DFT results

Calculations on Cl at the (21-31) twin boundary in hcp Ru (solute coverage of one atom per 0.93 nm²) with RPBE (remark: the same calculation in r2SCAN missed its lab check) yield a solute segregation energy to the lowest-energy site from a substitutional site in bulk Ru (negative if bound) of -2.21 eV.